r²SCAN+rVV10 predicts that Hf0.5Zr0.5O2 (polar orthorhombic, No. 29) doped with Sr and Nb on 6.25% and 12.5% of the cation sites respectively (relaxed lattice parameters and positions (zero stress), one Hf13Zr13Nb4Sr2O64 SQS, no configurational averaging) has an average AIM (Bader) charge of Nb of 2.87 e, an average AIM (Bader) charge of Hf of 2.73 e, an average AIM (Bader) charge of Zr of 2.69 e, an average AIM (Bader) charge of Sr of 1.59 e and an average AIM (Bader) charge of O of -1.33 e.
r²SCAN+rVV10 predicts that the band of the antisymmetric C-H stretch of CH3 bonded to Pt (2 modes per cell) at the reacting site after the step Pt(MeCp)Me3 → Pt(MeCp)Me2* + Me* on Mo(110) with no preadsorbed species (1.1 nm² per periodic cell) (remark: not checked against measurements; other bonds also changed, which the equation doesn't show; the product may have lower forms) has an IIR per cell (E ⊥ surface) of 1.6 km/mol.
HSE06 on r²SCAN+rVV10 geometries gives zb-GaN:Mg,Sn with Mg on 16.7% and Sn on 16.7% of cation sites (relaxed lattice parameters and positions (zero stress), one Ga32Mg8Sn8N48 SQS, no configurational averaging) (remark: this method missed its lab check) a computed band-gap energy (counting any defect levels) of 2.21 eV.
RPBE predicts that an ordered alloy formed by replacing 1 out of every 16 Ge atoms with Al in germanium in Fd-3m (electrically neutral F-43m cell of Ge15Al, tensile test along [111], fully relaxed apart from the imposed strain) has a true stress at 15% tensile strain of 10.8 GPa, a true stress at 17.5% tensile strain of 11.3 GPa and a true stress at 20% tensile strain of 11.0 GPa.